crystal, space group, case, method, remark, result
monoclinic O2Zr, P21/c, substitutional carbon impurity at the zirconium site, G0W0 from r²SCAN + r²SCAN relaxation energies, a charge may not be stable; the host's gap may be too narrow; not converged with the cell's size; not checked against measurements, transition level above valence band (-1/-2) 4.77 eV
"a free-standing (11-20) film of 6 cation layers cut from α (corundum, R-3c) Al2O3", -, "indexed on a 4.8 × 4.8 × 13.0 Å cell, with 5 H2O taken up on each face per 36 Å² cell", r²SCAN+rVV10, not checked against measurements, "energy relative to the bulk α (corundum, R-3c) phase and free H2O at 0 K -154.7 meV per cation"
CoSi2, Fm-3m, "fluorite-type structure, under a constant hydrostatic pressure of 8 GPa, in tension along [111], other stresses relaxed, stress and strain counted from the hydrostatic state", r2SCAN, -, volume change (at 1% tensile strain) 0.4 %; volume change (at 2.5% tensile strain) 1.0 %; volume change (at 5% tensile strain) 1.9 %; volume change (at 7.5% tensile strain) 2.6 %; volume change (at 8.8% tensile strain) 2.9 %; volume change (at 9.4% tensile strain) 3.1 %
low-density a-InGaZnO4 (ρ = 4.75 g/cm³), -, "O atom (bonded to 2 Ga and 1 Zn at 1.83 to 1.90 Å), no defects, quench #3", HSE06 on r²SCAN geometries, such values missed their lab check; a learned potential made the glass, quadrupole coupling C_Q of ¹⁷O 4.65 MHz
gaseous Ga(NMe2)3, -, -, ωB97M-V//r²SCAN+rVV10, only r2SCAN+rVV10 has a lab check's verdict, "dimerisation energy (per dimer, negative if bound) -1.75 eV"
m-HfO2, -, "substitutional silicon impurity at the hafnium site adjacent to a nitrogen interstitial defect, charge +1, atom: N with 2 O at 1.42 to 1.49 Å, 1 Si at 1.80 Å and 2 Hf at 2.79 to 2.93 Å, part of the defect", PBEsol ΔSCF on r²SCAN geometries, such values missed their lab check, core-level N 1s binding-energy shift (relative to N on O's site at charge -1) 5.85 eV
surface reaction Me-amd(ads) + CH3CH2OH(ads) → HMe-amd(ads) + CH3CH2O(ads) on Ru(0001), -, "HMe-amd: N,N'-dimethylacetamidine, Me-amd: N,N'-dimethylacetamidinate", RPBE//rev-vdW-DF2, -, activation barrier from the separately adsorbed reactants 0.37 eV
Ge(001)-2x1:H, -, "reaction Si2H6(g) + H* → SiH3* + SiH4(g) (exchange with a surface group; the two bonds swap partners) at a surface Ge atom, 2.56 nm² supercell", RPBE//r²SCAN+rVV10, not checked against measurements, "adsorption energy before reaction (negative if bound) 0.37 eV; reaction energy (from the separated reactants to the separated products) -0.24 eV; reaction energy (from the separated reactants to the adsorbed products, before desorption) -0.03 eV; desorption energy of the gaseous product -0.21 eV"